{"compound": "chromium(II) oxide", "space_group": "#59", "method": "r2SCAN+U", "formation energy from the elements [eV atom⁻¹]": -1.74}
{"compound": "GeSbTe3", "space_group": "#148", "system": "anion: Te", "method": "r2SCAN+rVV10", "ΔE_hydrolysis (to H2Te) [eV per H₂O]": 0.69}
{"compound": "Pb16Tm7ScSb8O48(111) surface", "space_group": "#5", "method": "DFT-r2SCAN", "surface energy [J/m2]": 1.11}
{"compound": "boron thiophosphate(011) surface", "space_group": "#23", "method": "r2SCAN+rVV10", "VBM depth below vacuum [eV]": 6.14}
{"compound": "half-Heusler ScPtSb(331) surface", "space_group": "#216", "method": "DFT-r2SCAN", "remark": "may be polar", "surface energy [J/m2]": 1.49}
{"compound": "Rb2KGdI6(11-1) surface", "space_group": "#5", "method": "r2SCAN+rVV10", "surface energy [J/m2]": 0.20}
{"compound": "Be2GeSiAs4", "space_group": "#82", "method": "the study of doping limits (r2SCAN, against HSE06's band edges)", "n-type doping limit below the conduction band minimum [eV]": -0.02, "p-type dopability limit above the valence band edge [eV]": -0.40, "lesser of the p-type doping limit above E_V and the n-type doping limit below E_C [eV]": -0.40}
{"compound": "Ca2Sb2O7", "space_group": "Imma", "method": "a search for hops corrected in HSE06 (with a learned potential, which alone relaxed some or all structures)", "HSE06 diffusion barrier for interstitial copper along the most favourable path [eV]": 0.865}